[PBEsol] Si(111) with adsorbed H covering the rest of the surface, band of the Si-Ge stretch of GeH3 bonded to Si (mixed with the motion of the slab's own bonds; one mode per cell) at the reacting site after the step GeH4(g) → GeH3* + H* (at two neighbouring top atoms (bare Si and bare Si)), 1.2 nm² cell (remark: the product may have lower forms; less sure, as it couples to atoms that were held): ν̃_harm = 395 cm⁻¹
[rev-vdW-DF2] amorphous SiO2 with a surface OH density of 4.1 nm⁻², band of the O-C stretch of CH3 bonded to O (mixed with the antisymmetric Si-O stretch of O bonded to two Si; the lower in wavenumber of 2 such; one mode per cell) at the reacting site after the step O-H* + SiPh(OMe)3 → O-SiPh(OMe)2* + MeOH, 1.5 nm² cell (remark: such values missed their lab check in r2SCAN+rVV10; one small patch, and a learned potential made the glass; the product may have lower forms): ν̃_harm = 1030 cm⁻¹